Computed values

When gaseous AgCl(PMe3)⁻ (doublet, anion of: chloro(trimethylphosphine)silver) is calculated with ωB97X-D3(BJ) (remark: the ion is at best metastable), the silver–chlorine distance is 2.618 Å, the silver–phosphorus distance is 2.523 Å and the bond angle ∠(Cl–Ag–P) is 84 degrees.